SiO2 (amorphous, 4.1 surface OH per nm²), Zr atom (in ClZr; bonded to Cl, and to 3 O of the surface) of the adsorbed product of the step O-H* + (O)2ZrCl2* → (O)3ZrCl* + HCl (earlier: ZrCl4 binds at O-H and loses Cl as HCl, then the grafted group loses Cl as HCl to another O-H), surface coverage 0.69 nm⁻² by r2SCAN on r2SCAN+rVV10 geometries (remark: one small patch, and a learned potential made the glass; the surface is metastable, as it has a lower form; the product may have lower forms) -> Bader effective charge of zirconium in the ground state 2.57 e, QTAIM charge of Zr in the presence of the core hole, including the hole's charge 2.61 e, Bader electron gain ΔN of the adsorbate in response to core ionization (overestimates the transferred charge) 0.68
HfSiO4 [#141], As atom occupying an O lattice site (AsO) by DD-RSH-CAM (remark: this method missed its lab check on levels) -> spectral width of the emission at T = 300 K (h⁺ capture, initial q = -1) 0.69 eV
decomposition of chemisorbed or physisorbed CH3CHC to surface-bound CH2CHC and H on N/Ti-terminated TiN(100) by r2SCAN+rVV10//rev-vdW-DF2 (remark: the same calculation in rev-vdW-DF2 missed its lab check) -> reaction barrier measured from the adsorbed reactant 1.18 eV
In at the Σ5 (210)[001] symmetric tilt grain boundary in bcc Mo, substituting for Mo 0.3 Å from the boundary plane, one solute atom per 0.89 nm² by r²SCAN (remark: this method missed its lab check) -> segregation energy from substitutional solution in bulk molybdenum (negative when the solute is bound) -0.24 eV
Ne–La pair (neutral atoms, isolated), lowest-lying state found, measured from the free-atom dissociation limit by scalar-relativistic CCSD(T) (remark: not checked against measurements) -> pair interaction energy at an interatomic distance of 1.1 Å 58.71 eV, pair interaction energy at an interatomic distance of 1.2 Å 39.99 eV, pair interaction energy at an interatomic distance of 1.4 Å 19.52 eV, pair interaction energy at an interatomic distance of 1.5 Å 13.63 eV, pair interaction energy at an interatomic distance of 1.6 Å 9.424 eV, pair interaction energy at an interatomic distance of 1.8 Å 4.409 eV
fluorinated silica glass (SiOF) at 7 at.% F (simulated as Si36F8O68), reaction Si-F + H2 → Si-H + HF of one molecule with one Si-F bond, one bond (r = 1.59 Å) selected for low E_TS, attacked Si with r(Si–F) = 1.59 Å and r(Si–O) = 1.60/1.60/1.62 Å, leaving F CN = 1 (Si) by r2SCAN on r2SCAN+rVV10 geometries (remark: not checked against measurements; the glass is a bond-switching model) -> pre-reaction complex (PRC) formation energy from the free gas molecule and the empty glass host -0.04 eV
reaction Si(OCH2CH3)3-OCH2CH3 + H2O (Si–O cleavage, aq), microsolvated by 3 additional waters, in pure water, associative channel by ωB97M-V/C-PCM//B3LYP-D4 (remark: this method missed its lab check) -> largest free energy barrier at 25 °C measured from the reactants or any preceding minimum 114.5 kJ/mol, log10 k (Eyring, per bond, k in s⁻¹, 25 °C, pure water) -7.3
β-Si3N4(0001) with 6.0 NH2 and 6.0 NH per nm², etch step (*N)2(*NH)Si(NH2) + HF(g) → (*N)2SiF(NH2)···*NH2 (HF adding across the Si-N back bond (to *NH)), 1.50 nm² cell by HSE06-D3(BJ)//r2SCAN+rVV10 (remark: not checked against measurements) -> energy of adsorption before the reaction step (negative if bound) -0.72 eV, reaction energy ΔE_r from the isolated reactants to the product 0.38 eV
the reaction HI* + F* → HF* + I* on Ru(0001) by harmonic transition-state theory on rev-vdW-DF2 (remark: this method missed its lab check on barriers) -> lg(k_rev/s⁻¹) at 300 °C, site-normalised, unit coverages -0.7
B–V pair (neutral atoms, isolated), collision: head-on, energy: CM frame, electronic state: lowest found by scalar-relativistic MP2 (remark: not checked against measurements) -> minimum internuclear distance at a collision energy of 3000 eV 0.1852 Å
a-HfO2 with an OH site density of 6.7 sites/nm², reaction O-H* + Hf(MeCp)2Me(OMe) → O-Hf(MeCp)2(OMe)* + CH4 (Hf(MeCp)2Me(OMe) = methoxo(methyl)bis(methylcyclopentadienyl)hafnium), 1.19 nm² surface unit cell, gas-phase pressure of 10 Pa by transition-state theory on HSE06-D3(BJ)//r2SCAN+rVV10 (remark: not checked against measurements; one patch of a glass that a learned potential made; with estimated vibrations) -> Arrhenius activation energy of the gaseous product's desorption step, 250 °C 0.33 eV, base-10 logarithm of the product desorption rate constant in s⁻¹ at 250 °C 12.5
hydrogenated amorphous silicon carbide (SiC:H) with 42% H (modelled as Si40C44H60), reaction Si-C + H2 → Si-H + H-C of one molecule with one Si-C bond, at one 1.88 Å bond picked as typical, with the attacked Si bonded to 4 C, and the leaving C to 2 H and 2 Si at angles of 107°, 108° and 111° to the bond by PBE0-D3(BJ) on r2SCAN+rVV10 geometries (remark: barely checked against measurements; the glass is a bond-switching model; other bonds change too; probably about 0.2 eV too low, to judge by coupled cluster on molecules) -> transition-state energy relative to the gas-phase molecule and pristine glass 2.69 eV, E_TS − E(lowest state of the molecule beside the bond) 2.81 eV